Computed values

r²SCAN+rVV10 gives CaAg2Te2 (P-3m1) an average second-order on-site IFC of Ag atoms of 35 N/m, an average second-order on-site IFC of Ca atoms of 58 N/m and an average second-order on-site IFC of Te atoms of 89 N/m. r²SCAN+U predicts that TaVO₄ (I4₁md) has an average second-order on-site IFC of Ta atoms of 419 N/m, an average second-order on-site IFC of V atoms of 291 N/m and an average second-order on-site IFC of O atoms of 221 N/m. r²SCAN+rVV10 gives Na(CH₄ON₂)Cl·H₂O (C2) an average second-order on-site IFC of Na atoms of 55 N/m, an average second-order on-site IFC of C atoms of 956 N/m, an average second-order on-site IFC of O atoms of 489 N/m, an average second-order on-site IFC of N atoms of 863 N/m, an average second-order on-site IFC of H atoms of 268 N/m and an average second-order on-site IFC of Cl atoms of 43 N/m. DFT-r2SCAN predicts that RbAsF6 (R-3) has an average second-order on-site IFC of Rb atoms of 31 N/m, an average second-order on-site IFC of As atoms of 845 N/m and an average second-order on-site IFC of F atoms of 186 N/m. DFT-r2SCAN predicts that MgSnO3 (R3c) has an average second-order on-site IFC of Mg atoms of 174 N/m, an average second-order on-site IFC of Sn atoms of 422 N/m and an average second-order on-site IFC of O atoms of 221 N/m. DFT-r2SCAN gives Ca₃Y₂Si₃O₁₂ (Ia3̄d) an average second-order on-site IFC of Ca atoms of 115 N/m, an average second-order on-site IFC of Y atoms of 287 N/m, an average second-order on-site IFC of Si atoms of 676 N/m and an average second-order on-site IFC of O atoms of 264 N/m. DFT-r2SCAN predicts that Sr₂InGaO₅ (Cmc2₁) has an average second-order on-site IFC of Sr atoms of 137 N/m, an average second-order on-site IFC of In atoms of 247 N/m, an average second-order on-site IFC of Ga atoms of 330 N/m and an average second-order on-site IFC of O atoms of 166 N/m. DFT-r2SCAN gives CsHIF₇ (P1̄) an average second-order on-site IFC of Cs atoms of 31 N/m, an average second-order on-site IFC of H atoms of 169 N/m, an average second-order on-site IFC of I atoms of 633 N/m and an average second-order on-site IFC of F atoms of 136 N/m.